DFT results

Compound  Symmetry  Functional  Cr-site μ_spin magnitude (incl. SOC) [μB]
monoclinic K2CrHf2Se6  C2/m, no. 12  r²SCAN+rVV10  3.46